Simulation summary

formula	symmetry	system	experiment	method	remark	surface energy per unit area [J/m^2]
HfZrN2	P4/mmm	(110) surface, 9.1 Å film	-	PET-OMAD-S (machine-learned potential)	-	1.41
(11-20) BaGa4Sn surface	P3m1	t_film = 4.8 Å	-	LDA	doubtful: it includes the strain energy of another functional's geometry	0.63
(1 0 0) PtNiGe2 surface	Pmn2_1	t_film = 3.6 Å	-	PBEsol	doubtful: it includes the strain energy of another functional's geometry	1.11
(11-20) Ga2AlNP2 surface	P3m1	t_film = 3.6 Å	-	MACE-MPA-0 (machine-learned potential)	-	0.42
tetragonal LaC2	I4/mmm	(001) surface, 16.3 Å film	-	PET-OMAD-S (machine-learned potential)	-	0.76
(10-10) TaMoN2 surface	P-3m1	t_film = 5.0 Å	-	SevenNet-l3i5 (machine-learned potential)	-	1.46
PbCdS2	Pmn21	(100) surface, 5.8 Å film	-	PBEsol	-	0.67
(11-20) PdNi surface	P-6m2	t_film = 6.8 Å	-	PET-OMat-S (machine-learned potential)	-	1.63
(11-20) ordered Cd0.5Zn0.5Te surface	R3m	t_film = 8.9 Å	-	PBE+D3	doubtful: it includes the strain energy of another functional's geometry	0.35
Cd2SeTe	P3m1	(11-20) surface, 6.7 Å film	-	PET-MAD-S 1.6 (machine-learned potential)	-	0.29
(11-20) TaNbC surface	P3m1	t_film = 6.3 Å	-	PBE	-	3.32
(11-20) α-LiAlO2 surface	-	t_film = 4.2 Å	-	revPBE	doubtful: it includes the strain energy of another functional's geometry	2.22
(0 1 0) Ga2AlAs3 surface	Imm2	t_film = 12.2 Å	-	PET-OMat-S (machine-learned potential)	-	0.56
(0 1 0) In2GaSb2As surface	Cm	t_film = 9.0 Å	-	MACE-MPA-0+D3(BJ) (machine-learned potential)	-	0.60
(1 1 0) B2 KI surface	-	t_film = 6.1 Å	KI (Fm-3m): surface energy 0.139 J/m² ((001) face, extrapolated to 0 K, cleavage or contact angle)	PBE	-	0.11
(0 1 0) ordered Hf0.5Ti0.5Si2 surface	Amm2	t_film = 3.6 Å	-	PBEsol	-	2.24